Simulation summary

Crystal & Space group & Case & Theory & Remark & Only stable charge [e] \\
\hline
diamond cubic elemental silicon & - & defect pair of substitutional B and a Na interstitial defect & DFT-HSE06 & shallow levels aren't counted & 0 \\
wurtzite gallium mononitride & P63mc & defect pair of a Ge-on-Ga substitution and a Mg-on-Ga substitution & DFT-HSE06 & shallow levels aren't counted & 0 \\
magnesium monoxide & Fm-3m & Al-on-Mg substitution & DFT-HSE06 & shallow levels aren't counted & 1 \\
indium gallium zinc oxide & P2/m & defect pair of a Hf-on-In substitution and a Mg-on-Zn substitution, modeled as an ordered alloy & DFT-HSE06 & shallow levels aren't counted & 1 \\
CuAu-I ordered InGaAs2 & - & Si-on-In substitution, modeled as an ordered alloy & DFT-HSE06 & shallow levels aren't counted & 1 \\
2H-tungsten(IV) sulfide & P63/mmc & Nb-on-W substitution & DFT-HSE06 & shallow levels aren't counted & -1 \\
zinc-blende gallium monophosphide & F-43m & N-on-P substitution & DFT-HSE06 & shallow levels aren't counted & 0 \\
wurtzite ZnO & P63mc & S on O's site next to interstitial H & DFT-HSE06 & shallow levels aren't counted & 1 \\
4H-carborundum & - & defect pair of an As-on-Si substitution and a Ga-on-Si substitution & DFT-HSE06 & shallow levels aren't counted & 0 \\
zinc-blende cadmium(II) telluride & F-43m & In-on-Cd substitution & DFT-HSE06 & shallow levels aren't counted & 1 \\
c-diindium trioxide & - & defect pair of a Ge-on-In substitution and a Hf-on-In substitution & DFT-HSE06 & shallow levels aren't counted & 2 \\
wurtzite aluminium nitride & P63mc & defect pair of a Ga-on-Al substitution and a Sc-on-Al substitution & DFT-HSE06 & shallow levels aren't counted & 0 \\